DFT results

- BaVTeO6 (space group P-31c): r2SCAN+U net moment 0.00 μB per atom
- CuGeAsS (space group Pca21), elements: metals: r²SCAN energy of the cheapest swap of two unlike atoms 1.05 eV
- Y16Hf4N21 (space group P1), nonmagnetic calculation: r²SCAN calculated band gap 0.00 eV
- La2Ga6Al (space group P-3m1), interstitial P: r²SCAN (remark: sensitive to the k-mesh, with the framework broken) binding energy of one added P atom -0.48 eV